Computed values

1. FeB-type TiB, (001) slab, 6.8 Å film: SevenNet-l3i5 (machine-learned potential) surface energy 2.96 J/m2
2. Pb3SSe2 in No. 71, (001) slab, 6.4 Å film: revTPSS (remark: doubtful: it includes the strain energy of another functional's geometry) surface energy 0.54 J/m2